First-principles data

[r²SCAN] AcVO4 [P21/c], (100) surface: surface energy per unit area = 0.60 J/m2
[the study of doping limits (r²SCAN, against HSE06's band edges)] NiAs-type barium monoxide: p-type doping limit relative to the valence band maximum = 0.14 eV, depth of the n-type pinning level below the bottom of the conduction band = -0.40 eV
[r²SCAN+rVV10] HgBeTe2 [P-4m2]: shear modulus G = 22 GPa, Young's modulus = 58 GPa
[r²SCAN] Ba₃O(TeO₃)₂ [#15]: formation energy = -2.19 eV per atom
[r²SCAN] K₃₁Ga₁₁Te₁₂ [#143]: incompressibility = 12 GPa
[r²SCAN] K₂HgO₂ [#139]: formation energy = -1.20 eV per atom
[r²SCAN] Ac₂NTe [#129]: incompressibility = 56 GPa
[r²SCAN] Be₂BPN₄ [#20]: average volume per atom = 7.5 Å³/atom
[r²SCAN] Pd₁₅BeZnBi₇ [#1]: net magnetic moment μ = 0.00 μ_B/atom
[r²SCAN] LaTa₃N₆ [#11]: mass per unit volume = 10.65 g cm⁻³, energy relative to competing phases = 75 meV per atom, cohesive energy = 6.97 eV per atom
[HSE06+D3] Si₂As₄Se [#62]: computed minimum direct band gap = 0.85 eV, computed E_g (with SOC) = 0.82 eV, mass per unit volume = 4.41 g cm⁻³, energy relative to competing phases = 138 meV per atom
[r²SCAN] LiSrScN₂ [#14]: formation energy = -1.20 eV per atom
[r²SCAN+rVV10] Y₃O₄ [#164]: incompressibility = 75 GPa
[HSE06] Ca15PbO16 [Im-3m]: computed E_g (with SOC) = 3.79 eV, mass per unit volume = 3.92 g cm⁻³, energy relative to competing phases = 26 meV per atom
[r²SCAN+rVV10] ZnCl₂ (zinc dichloride) [#164]: incompressibility = 28 GPa [measured: ZnCl2 (low-pressure phase): bulk modulus = 15.1 GPa]
[r²SCAN] AcNi2B2C [I4/mmm], (110) surface, no spin: workfunction = 3.22 eV
[r²SCAN] RuGe₂ [#12]: computed band gap E_g = 0.00 eV
[HSE06] Na₂Ba₃Sr₃Ca₂B₆N₁₂ [#166]: formation energy = -1.05 eV per atom
[r²SCAN+U] AuWSbO₆ [#5]: average volume per atom = 15.3 Å³/atom
[r²SCAN] CdSnSe2 [Pnma]: shear modulus G = 16 GPa, Young's modulus = 40 GPa
[r²SCANh] Cu12Hg5CdIn11BS30 [P1]: computed band gap E_g = 0.79 eV
[r²SCAN] Zr4GaSi7 [Imm2]: net magnetic moment μ = 0.00 μ_B/atom
[r²SCAN+rVV10] Hf₂TeSe₃ [#12]: shear modulus G = 22 GPa, Young's modulus = 55 GPa
[a search for hops corrected in HSE06 (with a learned potential, which alone relaxed some or all structures)] FeThO₃ [#62], ion: Cu, by: interstitial, directions: 1: HSE06-calculated migration energy E_m of Cu_i along the easiest route = 1.32 eV